Simulation summary

| Crystal | Symmetry | System | Functional | Remark | Defect formation energy [eV] |
|---|---|---|---|---|---|
| LaNi2B2C | I4/mmm | V_{La}^0 center, relative to the pure elements, supercell of 30 atoms | PBE | doubtful: it includes the strain energy of another functional's geometry | 3.9 |
| Ca3AsCl3 | Pm-3m | V_{Cl}^0 center, relative to the pure elements, supercell of 28 atoms | r2SCAN | - | 4.9 |
| Hf2ZrTiO8 | Pm | V_{O}^0 center (next to 1 Ti), relative to the pure elements, supercell of 24 atoms | MACE-MPA-0 (machine-learned potential) | - | 5.5 |
| Pb5CdTe6 | P-1 | Te_{Pb}^0 center (site 2 of 3), relative to the pure elements, supercell of 24 atoms | r2SCAN+rVV10 | doubtful: it includes the strain energy of another functional's geometry | 1.5 |
| SrMgSe2 | R-3m | neutral Mg vacancy, under -1.5% of biaxial strain in the (0001) plane ({111} on the underlying cubic axes), 28-atom cell, from the pure elements | PBEsol | doubtful | 5.0 |
| MgZnCl4 | P2/m | neutral Mg-on-Zn antisite, 24-atom cell, from the pure elements | PBE+D3(BJ) | - | -2.4 |
| spinel CdIn2O4 | Fd-3m | V_{O}^0 center, relative to the pure elements, supercell of 28 atoms | PBEsol | - | 3.7 |
| ScNi2 | Fd-3m | neutral Ni vacancy, 24-atom cell, Ni-rich | PBEsol | - | 2.3 |
| Pt4Se5Te3 | P3m1 | Te_{Pt}^0 center (site 1 of 4), relative to the pure elements, supercell of 36 atoms | PBE+D3(BJ) | - | 1.6 |
| Sn7Si | P3m1 | neutral Sn vacancy (site 6 of 7), 32-atom cell, Si-rich | r2SCAN | doubtful | 1.9 |
| Li2Si | R-3m | Li_{i}^0 center, in the silicon-rich limit, using a cell of 24 atoms | MS2 | doubtful: it includes the strain energy of another functional's geometry | -0.4 |
| SnGeSeTe | Pm | Se_{Ge}^0 center (next to 1 Se and 2 Te), relative to the pure elements, supercell of 32 atoms | MACE-MPA-0 (machine-learned potential) | doubtful: it includes the strain energy of another functional's geometry | 1.0 |